Computed values

compound; symmetry; case; theory; remark; formation energy from the elements [eV per atom]
rhombohedral YAgOTe; R3m, rhombohedral; -; SevenNet-0 (machine-learned potential); -; -1.45
tetragonal K2CaH2I2; P4/mmm, tetragonal; -; PBE+D3(BJ); -; -1.11
orthorhombic titanium tungsten silicide (Ti3WSi4); Pmmm, orthorhombic; -; DFT-PBEsol; -; -0.46
rhombohedral intermetallic Co2Pd2Ni; R3m, rhombohedral; -; PET-OMat-S (machine-learned potential); -; 0.06
trigonal magnesium zinc selenide (MgZnSe2); P3m1, trigonal; ordering with P3m1 symmetry, 38% of pairs unlike; DFT-PBE; -; -0.97
hexagonal vanadium molybdenum selenide (VMoSe4); P-6m2, hexagonal; -; DFT-PBE; doubtful: it includes the strain energy of another functional's geometry; -0.66
CuNiCl4; Cmmm; -; PET-OMat-S (machine-learned potential); doubtful: it relaxed to a cell whose proportions differ from the given one's by over 8%; -0.71
IrCo2Si6; Immm; -; DFT-PBEsol; doubtful: it includes the strain energy of another functional's geometry; -0.56